First-principles data

crystal  space group  system  method  remark  local spin population from Voronoi analysis [electrons]
Si  -  Ni substitutional, charge -1, spin 1/2, about Cs symmetry, nucleus: Si with 4 Si at 2.35 to 2.36 Å, 3.85 Å from the atom with the most spin, mean of 2 alike  r²SCAN on HSE06 geometries  not the lowest state that a search found; the ground state is unsure  0.036
4H-SiC  P6₃mc  B dopant on a C site neighboring an O interstitial, 4H polytype, charge +2, spin 1/2, on the quasi-cubic site of C, about Cs symmetry, nucleus: C with 4 Si at 1.85 to 1.90 Å, 2.87 Å from the atom with the most spin, mean of 2 alike  r²SCAN on HSE06 geometries  -  0.043
baddeleyite-type HfO₂  -  Al dopant on a Hf site neighboring a F interstitial, charge -1, spin 1/2, about C1 symmetry, nucleus: Hf with 8 O at 2.04 to 2.33 Å, 2.22 Å from the atom with the most spin  DD-PBE0 on HSE06 geometries  this charge is never the stable one  -0.013
alpha-quartz SiO₂  -  C dopant on a Si site neighboring a Cu interstitial, charge +2, spin 1/2, about C1 symmetry, nucleus: C with 3 O at 1.27 to 1.30 Å, part of the defect, 3.39 Å from the atom with the most spin  r²SCAN on HSE06 geometries  -  0.000